HISS gives a Ga dangling bond (backed by two As and one O) with added NH2 near the interface of Al2O3 on cation-terminated In0.5Ga0.5As(001) (in the In0.5Ga0.5As layer, 0.3 Å from its lower cation-terminated (001) boundary with Al2O3 (interface 2)) (remark: one site in one model; the site was built around H, so may be tight; a lower structure may be missing; the passivant also bonds to other atoms; not checked against measurements) a passivation energy relative to molecular N2 and H2, EF at In0.5Ga0.5As mid-gap, negative when exothermic of -1.19 eV and a reaction energy of passivation by NH3 with 1/2 H2 released (negative if exothermic), EF at mid-gap of In0.5Ga0.5As of 0.03 eV.